Task: estimate the rev-vdW-DF2 result for Cu(hfac)2 adsorbed on Al-terminated θ-CuAl2(001) precovered with 15.9 Al per nm² (1.83 nm² cell, hfac: hexafluoroacetylacetonate) (remark: it may split as it lands).
Answer: nearest-neighbour Cu_ads–Al_surf distance 2.46 Å, nearest-neighbour O_ads–Al_surf distance 1.79 Å, nearest-neighbour C_ads–Al_surf distance 2.08 Å, max. O-C bond length (adsorbate) 1.46 Å, longest C-C bond length in the adsorbate 1.55 Å and max. Cu-O bond length (adsorbate) 2.19 Å